DFT results

Q: What does r2SCAN+D3(BJ)-ATM give for a two-dimensional (2D) nanosheet of MoSSe (Pnma, No. 62) (1 monolayer)?
A: The ionisation energy is 5.81 eV.